Compound & Symmetry & Case & Method & Result \\
\hline
AgSn3 & P-6m2 & - & DFT-PBEsol & theoretical VBM–CBM gap 0.00 eV \\
K$_{4}$SnTe$_{4}$ & P-43m, No. 215 & - & DFT-PBE & lowest ω$_{opt}$(Γ) (< 0 if imaginary) 16.49 cm^-1 \\
BaBiClO$_{2}$ & Cmcm, No. 63 & biaxial ε$_{∥}$ = -2%, (001) plane & DFT (LDA) & lowest ω$_{opt}$(Γ) (< 0 if imaginary) 79.53 cm^-1 \\
AlGaInSb$_{3}$ & Imm2, No. 44 & uniaxially strained by +1% along [001] & DFT-PBEsol & strain energy E$_{s}$ 0.463 meV per atom; axial stress under uniaxial loading (tensile positive) 0.485 GPa \\